Simulation summary

Ru replacing B in zinc-blende boron phosphide (space group #216) (charge +1) was studied in DFT-HSE06 (remark: from a small supercell, whose images affect the defect strongly), where its Ru self-force constant (same in all directions) equals 27.0 eV/Å².